DFT results

Calculations on a substitutional Ge impurity at the In site next to a substitutional C impurity at the O site in c-indium oxide with HSE06 hybrid DFT (remark: the host may rearrange around C_O–Ge_In(+7); C_O–Ge_In(+7) may not be converged) yield a net spin moment at charge +7 of 0 μ_B.

With HSE06 hybrid DFT, we obtain for a substitutional Hf impurity at the Al site next to a substitutional Ca impurity at the Al site in wurtzite aluminum nitride a net spin moment at charge +2 of 2 μ_B, a net spin moment at charge +1 of 1 μ_B, a net spin moment at charge 0 of 0 μ_B and a net spin moment at charge -1 of 1 μ_B.

With HSE06 hybrid DFT, we obtain for a substitutional La impurity at the Hf site next to a substitutional Al impurity at the Hf site in HZO (HfZrO4) (space group Pc) (ordered arrangement of the alloy atoms) (remark: the host may rearrange around Al_Hf–La_Hf(+2)) a net spin moment at charge +2 of 2 μ_B.

With HSE06 hybrid DFT, we obtain for an In substitutional next to a Ge substitutional in diamond cubic silicon (space group Fd-3m) a net spin moment at charge -1 of 0 μ_B.

Calculations on a substitutional O impurity at the N site next to a substitutional C impurity at the N site in beta-silicon nitride with HSE06 hybrid DFT yield a net spin moment at charge +2 of 0 μ_B, a net spin moment at charge +1 of 1 μ_B and a net spin moment at charge 0 of 0 μ_B.

With HSE06 hybrid DFT, we obtain for a substitutional O impurity at the N site next to a substitutional Cd impurity at the Ga site in wurtzite gallium nitride a net spin moment at charge 0 of 0 μ_B.

Calculations on a substitutional Ta impurity at the Zr site next to a substitutional Ge impurity at the Zr site in monoclinic zirconia with HSE06 hybrid DFT yield a net spin moment at charge +2 of 1 μ_B, a net spin moment at charge +1 of 0 μ_B and a net spin moment at charge -1 of 0 μ_B.

Calculations on a substitutional C impurity at the O site in rutile tin dioxide with HSE06 hybrid DFT (remark: C_O(+6) may not be converged; the host may rearrange around C_O(+6)) yield a net spin moment at charge +6 of 0 μ_B.

Calculations on a F interstitial next to a C self-interstitial in 4H-silicon carbide (space group P63mc) with HSE06 hybrid DFT yield a net spin moment at charge -2 of 1 μ_B and a net spin moment at charge -3 of 0 μ_B.

With HSE06 hybrid DFT, we obtain for a substitutional Zn impurity at the Ga site next to a substitutional C impurity at the O site in beta-gallium oxide (space group C2/m) (remark: the host may rearrange around C_O–Zn_Ga(+5); C_O–Zn_Ga(+5) may not be converged) a net spin moment at charge +5 of 0 μ_B.

Calculations on a vacancy on the Si sublattice next to O on the N site in sinoite (disilicon dinitride oxide) with HSE06 hybrid DFT (remark: O_N–v_Si can rearrange into a lower defect) yield a net spin moment at charge +1 of 0 μ_B, a net spin moment at charge 0 of 1 μ_B, a net spin moment at charge -1 of 0 μ_B and a net spin moment at charge -2 of 1 μ_B.

Calculations on a substitutional C impurity at the Si site next to a substitutional Al impurity at the Si site in alpha-quartz silica (space group P3221) with HSE06 hybrid DFT yield a net spin moment at charge +1 of 2 μ_B, a net spin moment at charge 0 of 1 μ_B and a net spin moment at charge -1 of 0 μ_B.